ScMnRuSi2 (I-4m2); SCAN+rVV10; D(E) averaged from about 0.4 eV below to about 0.4 eV above EF: 0.348 states/eV per atom; spin polarisation of the electronic states near the Fermi level: 15.80 %; highest spin moment of any atom: 3.028 Bohr magnetons
Pt2CuAl3 (P4/mmm); DFT-LDA; D(E) averaged from about 0.4 eV below to about 0.4 eV above EF: 0.289 states/eV per atom
CaPtIn2 (Cmcm); r2SCAN+SOC; D(E) averaged from about 0.4 eV below to about 0.4 eV above EF: 0.379 states/eV per atom
W3Te4 (P63/m); DFT-LDA; D(E) averaged from about 0.4 eV below to about 0.4 eV above EF: 0.559 states/eV per atom
Ge6MoWCo4 (I4/mmm); r2SCAN meta-GGA; D(E) averaged from about 0.4 eV below to about 0.4 eV above EF: 0.771 states/eV per atom
NbS (P-6m2); SCAN; D(E) averaged from about 0.4 eV below to about 0.4 eV above EF: 0.579 states/eV per atom
SnGe4C7 (P3m1); r2SCAN+SOC; D(E) averaged from about 0.4 eV below to about 0.4 eV above EF: 0.164 states/eV per atom
Sc2TiMnAu8 (I4/mmm); GGA-PBEsol; D(E) averaged from about 0.4 eV below to about 0.4 eV above EF: 0.376 states/eV per atom; spin polarisation of the electronic states near the Fermi level: 6.11 %; Hill shear modulus: 46.21 GPa; Young's modulus (Voigt–Reuss–Hill average): 125.7 GPa; elastic stiffness coefficient c11: 262.4 GPa; elastic stiffness coefficient c12: 53.98 GPa
TaOsRh2 (C2/m); r2SCAN meta-GGA; D(E) averaged from about 0.4 eV below to about 0.4 eV above EF: 0.652 states/eV per atom
AgCuAlTe3 (P1); optB86b-vdW; D(E) averaged from about 0.4 eV below to about 0.4 eV above EF: 0.483 states/eV per atom
Ag10PtAu (Fmmm), -1.5% biaxial strain in the (100) plane; SOGGA; D(E) averaged from about 0.4 eV below to about 0.4 eV above EF: 0.270 states/eV per atom; strain energy per atom: 4.805 meV per atom; mean in-plane stress σ∥ (positive = tensile): -3.173 GPa
Ca10CuAg (I4/mmm); HISS; D(E) averaged from about 0.4 eV below to about 0.4 eV above EF: 0.782 states/eV per atom
Ca4AgAu3P4 (Imm2); GGA-PBEsol; D(E) averaged from about 0.4 eV below to about 0.4 eV above EF: 0.219 states/eV per atom; Γ-point frequency of the computational cell's topmost phonon branch: 329.7 cm⁻¹; enthalpy of mixing ΔH_mix from the P63/mmc end members CaAuP and CaAgP: 2.431 meV per atom
Ga2Al3O8 (C2/m), -1% equibiaxial strain in (010); HSE06 hybrid DFT; D(E) averaged from about 0.4 eV below to about 0.4 eV above EF: 0.273 states/eV per atom; strain energy per atom: 2.202 meV per atom; mean in-plane stress σ∥ (positive = tensile): -3.760 GPa
Au4In7Cu (P-43m); AM05; D(E) averaged from about 0.4 eV below to about 0.4 eV above EF: 0.378 states/eV per atom
BaMgPdCd (Cm); HSE06 hybrid DFT; D(E) averaged from about 0.4 eV below to about 0.4 eV above EF: 0.483 states/eV per atom
Cu9Sn2Rh (Immm); SG4; D(E) averaged from about 0.4 eV below to about 0.4 eV above EF: 0.436 states/eV per atom; enthalpy of mixing ΔH_mix from the I4/mmm end members Cu3Sn and Cu3Rh: -12.80 meV per atom
Hf2ZrTe3S2Se (Cm); DFT-LDA; D(E) averaged from about 0.4 eV below to about 0.4 eV above EF: 0.226 states/eV per atom
MnCu (P4/mmm); optB88-vdW; D(E) averaged from about 0.4 eV below to about 0.4 eV above EF: 0.781 states/eV per atom; highest spin moment of any atom: 3.299 Bohr magnetons
W2Mo4CoRu3 (Amm2); r2SCAN meta-GGA; D(E) averaged from about 0.4 eV below to about 0.4 eV above EF: 0.742 states/eV per atom; spin polarisation of the electronic states near the Fermi level: -17.61 %; Γ-point frequency of the computational cell's topmost phonon branch: 255.1 cm⁻¹; highest spin moment of any atom: 1.929 Bohr magnetons
HfTi4NbN6 (P4/mmm); r2SCAN+SOC; D(E) averaged from about 0.4 eV below to about 0.4 eV above EF: 0.419 states/eV per atom
TaWV2S8 (P3m1); rVV10; D(E) averaged from about 0.4 eV below to about 0.4 eV above EF: 0.395 states/eV per atom; spin polarisation of the electronic states near the Fermi level: -23.22 %; Hill shear modulus: 28.53 GPa; Young's modulus (Voigt–Reuss–Hill average): 72.78 GPa; elastic stiffness coefficient c11: 184.6 GPa; elastic stiffness coefficient c12: 55.76 GPa
FeSn4 (I4/mmm); LDA+SOC; D(E) averaged from about 0.4 eV below to about 0.4 eV above EF: 0.637 states/eV per atom
TiGaSb (P4/nmm); GGA-PBEsol; D(E) averaged from about 0.4 eV below to about 0.4 eV above EF: 0.796 states/eV per atom
Ti3Te2 (I4/mmm); DFT-LDA; D(E) averaged from about 0.4 eV below to about 0.4 eV above EF: 0.889 states/eV per atom
Pt5S3Se5Te2 (P3m1), -2% equibiaxial strain in (0001); DFT-LDA; D(E) averaged from about 0.4 eV below to about 0.4 eV above EF: 0.290 states/eV per atom
HfV2Rh9 (P-3m1), +1.6% equibiaxial strain in (0001); GGA-PBEsol; D(E) averaged from about 0.4 eV below to about 0.4 eV above EF: 0.761 states/eV per atom; strain energy per atom: 12.55 meV per atom; mean in-plane stress σ∥ (positive = tensile): 8.728 GPa
Fe4SbAs (Imma); r2SCAN+SOC; D(E) averaged from about 0.4 eV below to about 0.4 eV above EF: 0.504 states/eV per atom; highest spin moment of any atom: 2.950 Bohr magnetons; maximum on-site orbital magnetic moment (absolute value): 0.066 Bohr magnetons
La2Co4B2SiGe (Amm2); HSE06 hybrid DFT; D(E) averaged from about 0.4 eV below to about 0.4 eV above EF: 0.357 states/eV per atom; enthalpy of mixing ΔH_mix from the I4mm end members LaCo2BGe and LaCo2BSi: 1.414 meV per atom
Ag5AuO4 (C2/m); r2SCAN meta-GGA; D(E) averaged from about 0.4 eV below to about 0.4 eV above EF: 0.509 states/eV per atom; Γ-point frequency of the computational cell's topmost phonon branch: 591.9 cm⁻¹; enthalpy of mixing ΔH_mix from the R-3m end members Au3O2 and Ag3O2: -15.02 meV per atom
Ir2CrGaO8 (Immm); PBEsol+SOC (remark: doubtful: the run may have ended in a false, metastable or unconverged electronic or spin state); D(E) averaged from about 0.4 eV below to about 0.4 eV above EF: 0.601 states/eV per atom; highest spin moment of any atom: 0.006 Bohr magnetons
GaB2N2As (P3m1), lattice parameters set to GaB2N2P values; r2SCAN+rVV10; D(E) averaged from about 0.4 eV below to about 0.4 eV above EF: 0.110 states/eV per atom